PBEsol on r2SCAN geometries run on vanadium(III) nitride [P6̄m2], Y diffusion via vacancies, on the V sublattice, in a pair with one V vacancy (remark: the same calculation in r2SCAN missed its lab check; a structure wasn't relaxed in its final electronic state) finished: diffusion activation energy at constant vacancy concentration = 1.73 eV
harmonic transition-state theory on r2SCAN+rVV10//rev-vdW-DF2 run on dissociation of adsorbed Si₃H₈ into SiH₃SiH₂SiH₂* and H* on Si-terminated NiSi₂(111) bearing 1.7 PF₃ per nm², A = 1.15 nm² (remark: the same calculation in rev-vdW-DF2 missed its lab check on clean surfaces' barriers; an adsorbed state may be short-lived; only an estimate, as no saddle converged) finished: log10 of the backward rate constant in site⁻¹ s⁻¹ at 300 °C and unit coverages = -0.9
r2SCAN+rVV10 run on (110) facet of CuCl, reaction Cu* + Cl* + CF3COOH(g) → Cu vacancy + Cu(CF3COO)(g) + HCl(g) at a top Cu atom (originally bonded to 3 Cl), cell area 1.60 nm² (remark: this method missed its lab check on which materials etch; the whole slab distorted, so it may not be the real surface) finished: ΔE_rxn per atom removed (overall reaction) = 3.65 eV
r2SCAN+rVV10 run on initially adsorbate-free monoclinic HfO₂(1̄11) after uptake of 5.3 HBr per nm², removal of one surface atom as HfBr4(g), cell area 1.31 nm² (remark: not checked against measurements; a rebuilt layer, which a real surface needn't reach; an upper bound) finished: removal energy at the easiest site found, with any ligands taken from the surface = 6.71 eV